First-principles data

We ran r2SCAN+rVV10//rev-vdW-DF2 on the reaction SiH3CH3* → SiH2CH3* + H* on Si-terminated MnP-type RhSi(011) (axes b < a < c) precovered with 12.6 Si per nm² (1.58 nm² cell) (remark: not checked against measurements; the search may have missed a lower arrangement of the layer) and found that its reaction energy with each species adsorbed separately is -0.97 eV.
When the reaction Mo((CH3)3CN)2Cl* + Al(CH3)3Cl* → Mo((CH3)3CN)2(CH3)Cl* + Al(CH3)2Cl* on Mo(110) is calculated with optB88-vdW//rev-vdW-DF2 (remark: this method puts whole depositions too far uphill; a pose with a barely broken bond is lower; a ligand is bound by another atom than usual), the reaction energy with each species adsorbed separately is -0.79 eV.
We ran optB88-vdW//rev-vdW-DF2 on splitting of AlH$_2$(N(CH$_3$)$_2$)* into AlH$_2$* and N(CH$_3$)$_2$* on the Al/Ru termination of RuAl(110) (remark: this method puts whole depositions too far uphill) and found that its reaction energy with each species adsorbed separately is 0.88 eV.
We ran optB88-vdW//rev-vdW-DF2 on the reaction Hf(cyclo[CCHCHCHCH])(CH3)2(Cp)* → Hf(CH3)2(Cp)* + cyclo[CCHCHCHCH]* on Hf/N-terminated HfN(100) (remark: this method puts whole depositions too far uphill) and found that its reaction energy with each species adsorbed separately is 0.35 eV.